1. Mg1 Ni1 P1 (space group P4/nmm): DFT-r2SCAN plasma frequency 4.11 eV, rms Fermi velocity 4.31 ×10⁵ m/s, resistivity times mean free path 13.1 ×10⁻¹⁶ Ω m², lowest plasma frequency 3.53 eV, highest plasma frequency 4.38 eV, resistivity times mean free path along best axis 11.7 ×10⁻¹⁶ Ω m²
2. Pd3 W1 (space group Pmmn): DFT-r2SCAN resistivity times mean free path along worst axis 31.1 ×10⁻¹⁶ Ω m²